Simulation summary

[r²SCAN+rVV10] trigonal CoPdSb2 (space group P-3m1), (10-10) surface plane, slab thickness = 10.3 Å: density of states within about 0.2 eV of the Fermi level = 0.492 states/eV per atom
[DFT-PBEsol] tetragonal CoPt8 (space group I4/mmm), (100) surface plane, slab thickness = 4.1 Å: density of states within about 0.2 eV of the Fermi level = 1.777 states/eV per atom, largest spin moment on one atom = 2.081 μB
[PBEsol+DMFT] tetragonal Ag5Pd4 (space group I4/mmm), (001) surface plane, slab thickness = 4.0 Å: largest lasting moment of a d shell in the paramagnet = 0.009 μB, largest instantaneous moment of a d shell = 0.523 μB, mass enhancement of the quasiparticles = 1.020
[DFT-r2SCAN] rhombohedral AuSb (space group R-3m), substitutional Sn on the Sb site, 1 out of 14: density of states within about 0.4 eV of the Fermi level = 0.425 states/eV per atom
[PET-OMat-S (machine-learned potential)] monoclinic Se7Ta2TeW2 (space group Pm), substitutional Sc on the Ta site (next to 5 Se and 1 Te), 1 out of 4 (remark: doubtful: it includes the strain energy of another functional's geometry): substitution energy = -0.26 eV
[vdW-DF3-opt2] Nb2Ru (space group Fmmm) (remark: doubtful: the average over energy may be far from the value at the Fermi level itself, and can even change the other way): density of states within about 0.4 eV of the Fermi level = 0.903 states/eV per atom
[PBEsol+D3(BJ)] monoclinic As2Ge3P (space group C2/m), ultrathin sheet, 2-layer-thick film: calculated band gap = 1.03 eV
[DFT (LDA)] hafnon (HfO4Si): calculated widest gap near the Fermi level = 5.205 eV, calculated gap between filled and empty levels = 5.205 eV [observed: HfO4Si (amorphous): band gap = 6.0 eV]
[DFT-PBEsol] orthorhombic Co3Cu3Sn2 (space group Pmmm): volume = 12.9 Å³/atom
[DFT-PBEsol] tetragonal AgLuTe2 (space group P-421m), (100) surface plane, slab thickness = 6.9 Å: ionization potential = 5.46 eV
[DFT-HSE06] La2PdCuO6, (11-20) film, about 8 Å thick, with S for the outermost O (remark: doubtful: a missing or small moment may come from starting with too little spin, or none): work function = 6.68 eV
[r²SCAN+D3(BJ)] monoclinic HfSeTe7Zr3 (space group Pm): lattice constant a = 6.841 Å, lattice constant b = 3.960 Å, lattice constant c = 13.40 Å
[TM] hexagonal Au4BaIn6 (space group P-6m2), substitutional Ag on the In site (11-fold site), 1 out of 18: density of states within about 0.4 eV of the Fermi level = 0.366 states/eV per atom
[HSE12s] trigonal GeS4Se6Sn4 (space group P3m1), substitutional Si on the Sn site (site 2 of 4), 1 out of 12: calculated widest gap near the Fermi level = 0.683 eV, calculated gap between filled and empty levels = 0.683 eV
[PET-OMAD-S (machine-learned potential)] hexagonal ordered ScP0.5As0.5 (space group P63/mmc), neutral P monovacancy, 32-atom host supercell, chemical potentials taken from the elemental phases: formation energy = 3.60 eV
[DFT-r2SCAN] orthorhombic As2Mo (space group Cmc21), neutral As monovacancy (5-fold site), periodic cell with 36 atoms: mean outward shift of the defect site's first shell of neighbours = 0.058 Å, largest shift of a host atom = 0.117 Å